near-interface Ga dangling bond with three As back-bonds at Al2O3/In0.5Ga0.5As(110), 0.8 Å into the In0.5Ga0.5As from interface 2, the lower (110) face of In0.5Ga0.5As against Al2O3, total charge 0, reaction: Ga• + H2 → Ga-H + H
functional: LC-ωPBE
remark: one path at one site in one model; may include a change elsewhere in the stack; not checked against measurements
asymptotic reaction energy (separated reactants to separated products): 1.21 eV

clean Pt(111) surface, O atom (bonded to C, and to Pt of the surface) of intact adsorbed HCOOH, adsorbate coverage of 0.94 per nm²
functional: r2SCAN on r2SCAN+rVV10 geometries
net Bader charge of the oxygen atom in the ground state: -1.13 e
net Bader charge of the core-ionized oxygen atom, core-hole charge included: -0.71 e
Bader electron gain ΔN of the adsorbate in response to core ionization (overestimates the transferred charge): 0.55

Cu [Fm-3m], Co-Ti pair (Co on Cu's site and Ti on Cu's site), 108-site supercell, 2.48 Å apart, on lattice sites 2.53 Å apart, sharing 4 host neighbours, antiparallel moments
functional: DFT (r2SCAN)
nearest Ti–Cu separation: 2.56 Å
offset Δr(Ti) from the lattice site: 0.04 Å

monoclinic ZrO2 [P21/c], Os on Zr's site, charge 0, spin 1, about C1 symmetry, nucleus: Os with 6 O at 1.92 to 2.15 Å, part of the defect and with the most spin
functional: PBEsol on HSE06 geometries
remark: transition-metal guests' couplings missed their lab check; the orbital term is left out, and may be large; the isotropic part lacks core polarization
¹⁸⁹Os anisotropic hyperfine parameter b (A∥ = a + 2b): 44.9 MHz

bare amorphous Al2O3, ligand transfer O* + NbCl5 → O-NbCl4* + Cl*, which hands Cl to a top Al atom (originally bonded to 3 O), 1.11 nm² cell
functional: transition-state theory on rev-vdW-DF2//r2SCAN+rVV10
remark: not checked against measurements; a higher saddle may lie on the way; a ligand has nearly transferred in the adsorbed state; one patch of a glass that a learned potential made
log10(k/s⁻¹) from the adsorbed state at 150 °C: 3.2
log10(k/s⁻¹) from the adsorbed state at 250 °C: 4.9
log10(k/s⁻¹) from the adsorbed state at 350 °C: 6.1

initially unpassivated silicon (111), 2×2 adatom model with rest atoms, after adsorbing 3.9 iodine atoms per nm², reaction HI(g) → I(surface) + 1/2 H2(g), lateral cell area of 1.53 nm²
functional: RPBE//r2SCAN+rVV10
remark: r2SCAN+rVV10 missed its lab check on metals; a rebuilt layer, which a real surface needn't reach
integral reaction energy at this coverage, averaged from zero coverage: -1.55 eV

wet-etch step in which aqueous F⁻ breaks the Sn-N bond of Sn(OH)3-NHSn(OH)3 (a surface cluster model of surface-oxidized tin nitride), 1 M etchant, 3 more waters treated explicitly, bond from the metal to the incoming group forms first
functional: r2SCAN-D4/SMD//B3LYP-D4
remark: this method missed its lab check; the metal has fewer neighbors than in many solids, so may react far more easily than its film; the metal may hold too few waters; ωB97M-V's barriers on metals are below measured ones; forms with a further bridge, which can be much lower, were left out
ΔG‡(25 °C, largest rise from reactants or any earlier minimum): 68.7 kJ/mol
log10 of the pseudo-first-order Eyring rate constant per bond in s⁻¹ at 25 °C and 1 mol/L etchant: 0.8

(101)-oriented alpha-cristobalite SiO2 with 4.9 Q3 Si-OH surface sites per nm², band of the bend of OH bonded to Si (the lower in wavenumber of 2 such; 2 modes per cell) at the reacting site before the step Al-O-H* + HfCl4 → Al-O-HfCl3* + HCl (earlier: AlMe3 monomer binds at O-H and loses Me as CH4, then H2O replaces the grafted group's Me with OH, releasing CH4 (twice)), lateral cell size 1.6 nm²
functional: DFT (PBEsol)
remark: not checked against measurements; less sure, as it couples to atoms that were held; rough, from few k-points
integrated IR absorption intensity per cell, summed over both in-plane polarisations: 520 km/mol

AlH(CH3)2 adsorbed on Al/Rh-terminated RhAl(110) precovered with 3.0 CH2CHCH2 per nm², 1.01 nm² cell
functional: rev-vdW-DF2
remark: this method missed its lab check on clean surfaces
surface binding energy of the adsorbate, Eb (negative if bound): -2.39 eV

diffusion of the pair of substitutional Al and a vacancy on Ta sites along the (0001) twin boundary in WC-type TaN
functional: DFT (PBEsol)
remark: not checked against measurements; not relaxed in its magnetic state
excess migration barrier over bulk for the easiest direction: 0.12 eV
migration barrier in the easiest direction minus the bulk's, plus the segregation energy: -1.30 eV

amorphous In-Ga-Zn oxide (In:Ga:Zn = 2:3:1), O atom (bonded to 2 Ga and 2 Zn at 1.85 to 2.19 Å), defect-free, quenched sample 4
functional: DFT (r2SCAN)
remark: such values missed their lab check; a learned potential made the glass
¹⁷O NMR quadrupolar coupling parameter C_Q: -2.07 MHz
quadrupolar asymmetry parameter ηQ: 0.61

gallium mononitride (GaN) [P63mc, #186], H on N's site at the threading edge (a-type) dislocation, Burgers vector 1/3⟨11-20⟩, line along [0001], glide plane (1-100), core structure: 8 ring, one defect per 10.4 Å of line
functional: DFT (r2SCAN)
remark: this method missed its lab check in Si; the clean core has a lower form, which was corrected for; the core shifts or is rebuilt, so it depends on the defects' spacing
defect–dislocation interaction energy at EF = Eg/2 above the VBM, attraction counted as positive, charge 0 at the core and +2 in bulk: 3.47 eV
defect–dislocation binding energy for q = +2, positive for attraction: 2.78 eV
defect–dislocation binding energy for q = +1, positive for attraction: 3.89 eV
defect–dislocation binding energy for q = 0, positive for attraction: 4.46 eV